Computed values

half-Heusler MgCuSb (F-43m, no. 216) was studied in r2SCAN+rVV10, where its density equals 5.95 g/cm^3, its energy above the convex hull of competing phases equals -55 meV atom⁻¹, its cohesive energy (E_coh) equals 3.24 eV per atom and its density of states at the Fermi energy equals 0.11 per eV per atom.
Within r2SCAN meta-GGA, orthorhombic CaLa2H8 (Immm, no. 71) is found to have a density of 4.25 g/cm^3, an energy above the convex hull of competing phases of 6 meV atom⁻¹ and a cohesive energy (E_coh) of 3.29 eV per atom.
monoclinic C18H14O2N4 (C2/c, no. 15) was studied in HSE06 hybrid DFT, where its theoretical direct gap Eg^dir equals 3.84 eV.
Within r2SCAN meta-GGA, tetragonal Fe3Rh (P4/mmm, no. 123) is found to have a magnetic moment per atom of 2.41 μ_B/atom. Experiment gives Fe0.75Rh0.25 (alloy) a saturation moment per atom of 2.39 μB (0 K).
orthorhombic Ga(SH)S (Pna21, no. 33) was studied in r2SCAN meta-GGA, where its magnetic moment per atom equals 0.00 μ_B/atom.
fresnoite-type Ba2VSi2O8 was studied in r2SCAN meta-GGA, where its bulk modulus equals 90 GPa.
tetragonal K2NiH5 (P4/mmm, no. 123) was studied in r2SCAN meta-GGA, where its first-step weight loss due to H2 release equals 2.13 %.
MgCu2-type CaAl2 was studied in r2SCAN meta-GGA, where its ΔHf equals -0.36 eV per atom. Measurements on CaAl2 (Fd-3m) find a formation enthalpy of -100 kJ/mol, or -0.346 eV/atom.
triclinic Fe38O39 (P-1, no. 2) was studied in r2SCAN+U, where its maximum local magnetic moment equals 3.91 μ_B, its net magnetization equals 0.00 T and its energy by which FM order is favored over the best competing order equals -35 meV per magnetic atom.
monoclinic LiVOF3 (P21, no. 4) was studied in r2SCAN+U (remark: the magnetic order is undecided), where its maximum local magnetic moment equals 0.76 μ_B, its net magnetization equals 0.17 T and its energy by which FM order is favored over the best competing order equals 0.0 meV per magnetic atom.
cubic Ti3Zn (Pm-3m, no. 221) was studied in derived from the RPA on formation and cohesion (on r2SCAN's orbitals), where its energy of formation of the compound per atom of zinc at the RPA level equals -0.20 eV.
tetragonal GdNi2P2 (I4/mmm, no. 139) was studied in r2SCAN meta-GGA, where its magnetic moment per atom equals 0.00 μ_B/atom.
Sr2Ca2As2O (I4/mmm) was studied in r2SCAN meta-GGA, where its bulk modulus equals 57 GPa.
hexagonal CaPt2Si (P6222, no. 180) was studied in r2SCAN meta-GGA, where its density equals 9.86 g/cm^3, its energy above the convex hull of competing phases equals 12 meV atom⁻¹, its cohesive energy (E_coh) equals 5.60 eV per atom and its density of states at the Fermi energy equals 0.38 per eV per atom.
Within r2SCAN meta-GGA, tetragonal Ag2HgSiS4 (I-42m, no. 121) is found to have a density of 5.30 g/cm^3, an energy above the convex hull of competing phases of 10 meV atom⁻¹ and a cohesive energy (E_coh) of 3.25 eV per atom.
Within r2SCAN meta-GGA, monoclinic Na2La2PtO6 (C2, no. 5) is found to have a shear modulus of 55 GPa and a tensile modulus of 144 GPa.